First-principles data

DFT-r2SCAN predicts that Al4RhLa in No. 63 has a real permittivity ε′ at 633 nm of -4.3 and an absorptive part ε2 of the complex permittivity for 633 nm light of 20.